amorphous In-Ga-Zn-O (In:Ga:Zn = 4:2:3), O atom (neighbours Zn at 1.88 Å (which has 4 O), In at 2.05 Å (4 O), In at 2.17 Å (6 O); 2.76 Å from the defect) at interstitial H (charge -1; as H on metal; nearest metals In at 2.0 Å, In at 2.0 Å, In at 2.3 Å, Zn at 3.0 Å and Zn at 3.0 Å)
functional: HSE06 ΔSCF on r2SCAN geometries
remark: not checked against measurements; a learned potential made the glass; usually not the lowest form at this charge; includes a lasting rearrangement of the glass; without the cell's charged background, about 0.2 eV higher per unit of positive charge
O 1s XPS binding energy shift vs. the mean over O atoms in the defect-free film: -0.85 eV

amorphous In-Ga-Zn-O (In:Ga:Zn = 5:1:6), O atom (neighbours Zn at 2.07 Å (which has 5 O), In at 2.12 Å (5 O), Zn at 2.13 Å (4 O), In at 2.19 Å (5 O); 2.44 Å from the defect) at an O vacancy holding one H (charge +1; as H on metal; the missing O was bonded to 1 In and 3 Zn; nearest metals Zn at 1.8 Å, In at 2.1 Å, Zn at 2.4 Å, Zn at 2.4 Å and In at 3.6 Å)
functional: LAK ΔSCF on r2SCAN geometries
remark: not checked against measurements; a learned potential made the glass; without the cell's charged background, about 0.2 eV higher per unit of positive charge
O 1s XPS binding energy shift vs. the mean over O atoms in the defect-free film: 0.06 eV

InGaZnO<sub>4</sub> (amorphous, quench rate = 270 K/ps), O atom (neighbours Ga at 1.83 Å (which has 4 O), In at 2.15 Å (6 O), In at 2.16 Å (5 O); 2.68 Å from the defect) at interstitial H (charge -1; as H on metal; nearest metals Zn at 1.7 Å, In at 1.9 Å, Zn at 2.6 Å, Ga at 2.8 Å and Ga at 3.0 Å)
functional: LAK ΔSCF on r2SCAN geometries
remark: not checked against measurements; a learned potential made the glass; usually not the lowest form at this charge; without the cell's charged background, about 0.2 eV higher per unit of positive charge
O 1s XPS binding energy shift vs. the mean over O atoms in the defect-free film: -0.47 eV

amorphous In-Ga-Zn oxide (In:Ga:Zn = 3:1:2), O atom (neighbours Ga at 1.87 Å (which has 4 O), In at 2.17 Å (5 O), In at 2.17 Å (5 O); 2.91 Å from the defect) at an O vacancy (charge +2; the missing O was bonded to 1 In, 1 Ga and 2 Zn; nearest metals Zn at 2.3 Å, In at 2.7 Å, Zn at 2.7 Å, Ga at 2.9 Å and Ga at 3.3 Å)
functional: r2SCAN ΔSCF
remark: not checked against measurements; a learned potential made the glass; without the cell's charged background, about 0.2 eV higher per unit of positive charge
O 1s XPS binding energy shift vs. the mean over O atoms in the defect-free film: 0.25 eV

amorphous In-Ga-Zn-O (In:Ga:Zn = 1:3:6), O atom (neighbours Ga at 1.83 Å (which has 4 O), Ga at 1.85 Å (4 O), Ga at 2.05 Å (6 O)), defect-free, quenched sample 3
functional: HSE06 ΔSCF on r2SCAN geometries
remark: not checked against measurements; a learned potential made the glass
O 1s XPS binding energy shift vs. the mean over O atoms in the defect-free film: 0.46 eV

alpha-quartz SiO<sub>2</sub>, substitutional gallium impurity at the silicon site paired with a substitutional germanium impurity at the silicon site, charge -1, atom: O with 1 Ge at 1.70 Å and 1 Ga at 1.83 Å, 1.7 Å from the defect
functional: PBEsol ΔSCF on r2SCAN geometries
remark: such values missed their lab check
E<sub>B</sub>(O 1s) − E<sub>B</sub>(O 1s, perfect crystal): -2.20 eV

ordered Hf<sub>0.5</sub>Zr<sub>0.5</sub>O<sub>2</sub> (Pc, monoclinic), substitutional tungsten impurity at the hafnium site paired with a hafnium vacancy defect, polar orthorhombic phase, Hf and Zr in alternate (001) planes, charge -2, atom: O with 2 Zr at 2.06 to 2.09 Å and 1 Hf at 2.12 Å, 2.3 Å from the defect
functional: PBEsol ΔSCF on r2SCAN geometries
remark: such values missed their lab check
O 1s core-level shift relative to the same site in the perfect crystal: -1.03 eV
O 1s core-level binding energy shift relative to the average over O sites in the perfect crystal: -0.81 eV

W/a-HfO<sub>2</sub>/W junction with (110)-oriented electrodes, O atom (bonded to 2 Hf at 1.98 to 2.00 Å and 1 W at 2.12 Å; 2.2 Å into the amorphous HfO2 from the electrode's outer plane) in a stack
functional: r2SCAN ΔSCF
remark: atoms' shifts narrowly missed their lab check; one small model of the interface; the stack has a lower, rebuilt form; the shift's zero is unsure by a few tenths of an eV
O 1s core-electron binding energy shift (ΔCEBE), zeroed at the mean for amorphous HfO<sub>2</sub> lying 3 to 5.5 Å from the metal: 0.18 eV

Al<sub>2</sub>O<sub>3</sub> on the Ga-terminated (001) face of GaAs, O atom (bonded to 4 Al at 1.88 to 2.19 Å; 3.4 Å into the amorphous Al2O3 from the interface) in a stack
functional: r2SCAN ΔSCF on HSE06 geometries
remark: atoms' shifts narrowly missed their lab check; one small model of the interface
ΔE<sub>B</sub>(O 1s) referenced to the average line position inside the a-Al<sub>2</sub>O<sub>3</sub> layer: -0.01 eV

c-In<sub>2</sub>O<sub>3</sub>, substitutional gallium impurity at the indium site paired with interstitial fluorine, charge -1, on the In site with 6 O at 2.18 Å, atom: O with 1 Ga at 1.92 Å, 3 In at 2.18 to 2.37 Å and 1 F at 2.47 Å, 1.9 Å from the defect
functional: HSE06 ΔSCF on r2SCAN geometries
remark: such values missed their lab check
E<sub>B</sub>(O 1s) − E<sub>B</sub>(O 1s, perfect crystal): -0.79 eV

a-InZnO (In:Zn = 1:2), O atom (of a hydroxyl; neighbours Zn at 1.98 Å (which has 4 O), Zn at 2.12 Å (4 O), In at 2.57 Å (6 O); H at 0.973 Å; 0.97 Å from the defect) at interstitial H (charge -1; as a hydroxyl; nearest metals Zn at 2.5 Å, Zn at 2.5 Å, Zn at 2.7 Å, In at 2.9 Å and Zn at 3.1 Å)
functional: HSE06 ΔSCF on r2SCAN geometries
remark: a learned potential made the glass; it may ionize in a larger cell; metals trap two of the electrons, and in HSE06 such forms are almost never as stable as charge +1; includes a lasting rearrangement of the glass; without the cell's charged background, about 0.2 eV higher per unit of positive charge
O 1s XPS binding energy shift vs. the mean over O atoms in the defect-free film: 1.72 eV

a-Al<sub>2</sub>O<sub>3</sub> on a-InGaZn<sub>4</sub>O<sub>7</sub>, O atom (bonded to 2 Al at 1.73 to 1.78 Å and 1 Zn at 2.10 Å; 2.6 Å from the defect's centre; 0.2 Å into the amorphous InGaZn4O7 from the interface) at C on O's site with added H (charge -1; 1.6 Å into the amorphous InGaZn4O7 from the interface) in a stack
functional: PBEsol ΔSCF on HSE06 geometries
remark: atoms' shifts narrowly missed their lab check; one small model of the interface; a lower structure may be missing
defect-induced shift in the O 1s binding energy of the same atom: -0.60 eV
O 1s ΔBE, initial-state part (with defect minus without, same atom): -0.48 eV
ΔE<sub>B</sub>^final(O 1s), screening term only, vs. the same atom without the defect: -0.12 eV

hydroxylated monoclinic ZrO2(-111), with 4.5 bridging OH per nm², O atom (in CH3O3S; bonded to S, and to Zr of the surface; one of 3 alike) of the adsorbed product of the step OH* + MeSO3H → O3SMe* + H2O, coverage 0.75 per nm²
functional: r2SCAN ΔSCF on r2SCAN+rVV10 geometries
remark: not checked against measurements; the product may have lower forms
ΔE<sub>B</sub>(O 1s) vs. S-bound O in CH3SO3H(g): -1.27 eV
initial-state part of the O 1s shift (relative to O bonded to S in gaseous MeSO3H): 0.41 eV
final-state (screening) part of the O 1s shift (relative to O bonded to S in gaseous MeSO3H): -1.68 eV

bare Rh(111), O atom (bonded to H, and to 3 Rh of the surface) of intact adsorbed OH, coverage 1.01 per nm²
functional: PBEsol ΔSCF on r2SCAN+rVV10 geometries
remark: not checked against measurements
ΔBE(O 1s) vs. O bonded to 2 H in gas-phase H<sub>2</sub>O, after adding the work function Φ of the adsorbate-free surface: -3.15 eV

a-InGaO (In:Ga = 1:1), O atom (neighbours Ga at 1.84 Å (which has 4 O), Ga at 1.88 Å (5 O), In at 2.24 Å (5 O); 3.86 Å from the defect) at an O vacancy (charge +2; the missing O was bonded to 2 In and 1 Ga; nearest metals In at 2.1 Å, In at 2.7 Å, Ga at 3.0 Å, Ga at 3.1 Å and Ga at 3.2 Å)
functional: LAK ΔSCF on r2SCAN geometries
remark: not checked against measurements; a learned potential made the glass; includes a lasting rearrangement of the glass; without the cell's charged background, about 0.2 eV higher per unit of positive charge
O 1s XPS binding energy shift vs. the mean over O atoms in the defect-free film: 0.02 eV

amorphous In-Ga-Zn-O (In:Ga:Zn = 10:1:1), O atom (of a hydroxyl; neighbours Zn at 2.16 Å (which has 4 O), In at 2.31 Å (6 O), In at 2.34 Å (6 O); H at 0.980 Å; 0.98 Å from the defect) at interstitial H (charge -1; as a hydroxyl; nearest metals Zn at 2.5 Å, In at 2.6 Å, In at 2.6 Å, In at 3.0 Å and In at 3.3 Å)
functional: r2SCAN ΔSCF
remark: a learned potential made the glass; it may ionize in a larger cell; metals trap two of the electrons, and in HSE06 such forms are almost never as stable as charge +1; without the cell's charged background, about 0.2 eV higher per unit of positive charge
O 1s XPS binding energy shift vs. the mean over O atoms in the defect-free film: 1.36 eV

amorphous In-Ga oxide (In:Ga = 3:1), O atom (neighbours In at 2.12 Å (which has 5 O), In at 2.14 Å (5 O), In at 2.16 Å (6 O), In at 2.34 Å (7 O)), defect-free, quenched sample 1
functional: HSE06 ΔSCF on r2SCAN geometries
remark: not checked against measurements; a learned potential made the glass
O 1s XPS binding energy shift vs. the mean over O atoms in the defect-free film: -0.18 eV

pristine monoclinic HfO<sub>2</sub>(-111), O atom (bonded to H and C, and to Hf of the surface) of intact adsorbed hexafluoroacetylacetone (enol), coverage 0.76 per nm²
functional: PBEsol ΔSCF on r2SCAN+rVV10 geometries
remark: not checked against measurements; at best metastable, as a reacted form is lower
core-level O 1s binding-energy shift (relative to O bonded to H and C in gaseous Hhfac): -1.29 eV

amorphous ZrO2 on amorphous SiO2, O atom (bonded to 2 Si at 1.63 Å with an angle of 130°; 5.9 Å into the amorphous SiO2 from the interface) in a stack
functional: r2SCAN ΔSCF on HSE06 geometries
remark: atoms' shifts narrowly missed their lab check; one small model of the interface; includes this model's interface dipole
ΔE<sub>B</sub>(O 1s) referenced to the average line position inside the a-ZrO<sub>2</sub> layer: 2.10 eV

amorphous In-Ga-Zn-O (In:Ga:Zn = 2:2:1), O atom (neighbours Zn at 1.98 Å (which has 4 O), In at 2.11 Å (5 O), Zn at 2.12 Å (5 O), In at 2.27 Å (6 O)), defect-free, quenched sample 4
functional: HSE06 ΔSCF on r2SCAN geometries
remark: not checked against measurements; a learned potential made the glass
O 1s XPS binding energy shift vs. the mean over O atoms in the defect-free film: -0.75 eV

Si(001)/nitrided SiO<sub>2</sub>/HfO<sub>2</sub> stack, mean line of the regular O atoms inside the amorphous HfO2 in a stack
functional: PBEsol ΔSCF on HSE06 geometries
remark: one small model of the interface; includes this model's interface dipole
O 1s photoelectron peak shift in binding energy, zeroed at the mean line within the amorphous SiO<sub>2</sub> film on the channel's upper side: -1.13 eV

a-InZnO (In:Zn = 5:1), hydroxyl's O at interstitial H (charge +1)
functional: HSE06 ΔSCF on r2SCAN geometries
remark: a learned potential made the glass; without the cell's charged background, about 0.2 eV higher per unit of positive charge
mean shift in O 1s core-electron binding energy (ΔCEBE) across 8 sites, measured from the oxygen average in the defect-free film: 1.68 eV
shift in O 1s core-electron binding energy (ΔCEBE) from the O average of the film without defects, minimum of 8 sites: 1.18 eV
O 1s core-level shift (CLS) from the mean O 1s BE of the defect-free film, maximum across 8 sites: 2.26 eV

hydrogen-passivated Si(111) surface with one H per outermost Si atom, O atom (in OH; bonded to H, and to Si of the surface; one of 2 alike) of reacted H2O2 (split into 2 × OH (on Si)), coverage 0.87 per nm²
functional: r2SCAN ΔSCF on r2SCAN+rVV10 geometries
remark: not checked against measurements; other products may be lower
ΔBE(O 1s) vs. O bonded to H and O in H<sub>2</sub>O<sub>2</sub>(g): -4.24 eV
initial-state part of the O 1s shift (relative to O bonded to H and O in gaseous H2O2): -1.57 eV
final-state (screening) part of the O 1s shift (relative to O bonded to H and O in gaseous H2O2): -2.67 eV

bare Cu(111), O atom (bonded to 3 Cu of the surface) of reacted O3 (split into O2 (on Cu) and O (on Cu)), coverage 1.14 per nm²
functional: PBEsol ΔSCF on r2SCAN+rVV10 geometries
remark: not checked against measurements; other products may be lower
O 1s core-electron binding energy shift (ΔCEBE) from O-bound O in O<sub>3</sub> vapor, vacuum-referenced by adding the adsorbate-free surface's work function: -7.84 eV

orthorhombic Hf<sub>0.5</sub>Zr<sub>0.5</sub>O<sub>2</sub>(100)/amorphous SiO<sub>2</sub> stack, O atom (bonded to 3 Si at 1.80 to 1.86 Å; 4.7 Å from the defect's centre; 4.7 Å into the amorphous SiO2 from the interface) at an O vacancy (charge +2; 4.6 Å into the amorphous SiO2 from the interface) in a stack
functional: HSE06 ΔSCF
remark: atoms' shifts narrowly missed their lab check; one small model of the interface; the alloy is an ordered stand-in; atoms move off their sites; not converged with the cell's size
defect-induced shift in the O 1s binding energy of the same atom: 2.71 eV

amorphous In-Ga-Zn-O (In:Ga:Zn = 1:2:1), O atom (of a hydroxyl; neighbours Ga at 1.85 Å (which has 4 O), In at 2.11 Å (6 O); H at 1.003 Å; 1.0 Å from the defect) at interstitial H (charge +1; as a hydroxyl; nearest metals Ga at 2.5 Å, Ga at 2.5 Å, In at 2.6 Å, Ga at 2.9 Å and Ga at 3.3 Å)
functional: HSE06 ΔSCF on r2SCAN geometries
remark: a learned potential made the glass; without the cell's charged background, about 0.2 eV higher per unit of positive charge
O 1s XPS binding energy shift vs. the mean over O atoms in the defect-free film: 1.00 eV

clean RuAl(110), O atom (bonded to H and C, and to Ru of the surface) of intact adsorbed MeOH, coverage 1.00 per nm²
functional: RPBE ΔSCF on r2SCAN+rVV10 geometries
remark: not checked against measurements
core-level O 1s binding-energy shift (relative to O bonded to H and C in gaseous MeOH, after adding the adsorbate-free surface's work function): -1.17 eV

amorphous In-Ga-Zn-O (In:Ga:Zn = 4:1:1), O atom (neighbours In at 2.08 Å (which has 5 O), In at 2.10 Å (5 O), In at 2.13 Å (6 O); 2.52 Å from the defect) at an O vacancy holding one H (charge +1; as H on metal; the missing O was bonded to 3 In and 1 Zn; nearest metals In at 2.0 Å, In at 2.2 Å, Zn at 2.3 Å, In at 2.4 Å and Zn at 3.2 Å)
functional: HSE06 ΔSCF on r2SCAN geometries
remark: not checked against measurements; a learned potential made the glass; without the cell's charged background, about 0.2 eV higher per unit of positive charge
O 1s XPS binding energy shift vs. the mean over O atoms in the defect-free film: 0.38 eV

alpha-SnO (P4/nmm, tetragonal), oxygen vacancy defect, charge +2, atom: O with 4 Sn at 2.16 to 2.42 Å, 2.5 Å from the defect
functional: r2SCAN ΔSCF
remark: such values missed their lab check
E<sub>B</sub>(O 1s) − E<sub>B</sub>(O 1s, perfect crystal): 0.38 eV
initial-state contribution to the O 1s core-level shift relative to the perfect crystal: 0.54 eV
core-hole screening component of the oxygen 1s XPS chemical shift vs. the defect-free crystal: -0.16 eV

TiN(111) with a mixed O/OH termination (O:OH = 2:1) filling all sites of the next N layer, O atom (bonded to H, and to Ti of the surface) of intact adsorbed OH, coverage 1.08 per nm²
functional: r2SCAN ΔSCF on r2SCAN+rVV10 geometries
remark: not checked against measurements; an idealized termination; at best metastable, as a reacted form is lower; a bond of the surface opens
ΔBE(O 1s) vs. O bonded to 2 H in gas-phase H<sub>2</sub>O, after adding the work function Φ of the adsorbate-free surface: -3.98 eV
initial-state O 1s CLS vs O bonded to 2 H in H<sub>2</sub>O(g), after adding Φ of the adsorbate-free surface: 0.25 eV
O 1s binding-energy shift due to final-state effects, relative to oxygen bonded to 2 hydrogen atoms in gaseous H<sub>2</sub>O, after adding the work function of the surface without adsorbates: -4.23 eV

rutile SnO<sub>2</sub>, tin vacancy defect paired with interstitial hydrogen, charge -3, atom: O with 1 H at 0.99 Å and 2 Sn at 2.05 to 2.09 Å, 1.0 Å from the defect
functional: PBEsol ΔSCF on r2SCAN geometries
remark: such values missed their lab check
E<sub>B</sub>(O 1s) − E<sub>B</sub>(O 1s, perfect crystal): 0.11 eV

a-ZrO<sub>2</sub> on a-Al<sub>2</sub>O<sub>3</sub>, O atom (bonded to 2 Al at 1.75 to 2.05 Å and 1 Zr at 2.00 Å; 2.5 Å from the defect's centre; 0.5 Å into the amorphous Al2O3 from the interface) at an O vacancy (charge 0; 0.6 Å into the amorphous ZrO2 from the interface) in a stack
functional: PBEsol ΔSCF on HSE06 geometries
remark: atoms' shifts narrowly missed their lab check; one small model of the interface; includes this model's interface dipole
ΔBE(O 1s) vs. the interior mean of defect-free amorphous ZrO<sub>2</sub>: 0.85 eV
initial-state part of ΔE<sub>B</sub>(O 1s) w.r.t. the mean E<sub>B</sub> of interior sites in amorphous ZrO<sub>2</sub> with the defect absent: 0.44 eV
core-hole relaxation contribution to the O 1s chemical shift vs. the defect-free a-ZrO<sub>2</sub> interior average: 0.41 eV